Simulation summary

Formula; Symmetry; Case; Method; Shortest Cr–As bond length, q = +1 [angstrom]; off-centre displacement of the Cr atom at charge +1 [angstrom]; Shortest Cr–As bond length, q = 0 [angstrom]; off-centre displacement of the Cr atom at charge 0 [angstrom]; Shortest Cr–As bond length, q = -1 [angstrom]; off-centre displacement of the Cr atom at charge -1 [angstrom]
InAl3As4; P-43m; Cr on Al's site, an ordered alloy; DFT (r2SCAN); 2.43; 0.01; 2.48; 0.03; 2.51; 0.01